{"formula": "indium gallium zinc oxide", "sg": "P2/m", "case": "Hg-on-Ga substitution, ordered cation arrangement, net magnetization 1 μB (q = 0), 0 μB (q = -1)", "xc": "r2SCAN meta-GGA", "remark": "such values missed their lab check", "effective phonon energy (charge 0, along the 0/-1 configuration coordinate) [meV]": 30, "relaxation energy (charge -1, from the geometry of charge 0) [eV]": 0.68, "Huang Rhys factor (charge -1, from the geometry of charge 0)": 17, "effective phonon energy (charge -1, along the 0/-1 configuration coordinate) [meV]": 31, "emission width at 0 K (electron capture at charge 0) [eV]": 0.43}
{"formula": "m-hafnium(IV) oxide", "case": "Li-on-Hf substitution, μ_tot(q = -2) = 1 μB, μ_tot(q = -3) = 0 μB", "xc": "HSE06 hybrid DFT", "remark": "one charge is never the lowest (negative U); such values missed their lab check", "effective phonon energy (charge -2, along the -2/-3 configuration coordinate) [meV]": 31, "relaxation energy (charge -3, from the geometry of charge -2) [eV]": 1.50, "Huang Rhys factor (charge -3, from the geometry of charge -2)": 38, "effective phonon energy (charge -3, along the -2/-3 configuration coordinate) [meV]": 35, "emission width at 0 K (electron capture at charge -2) [eV]": 0.58}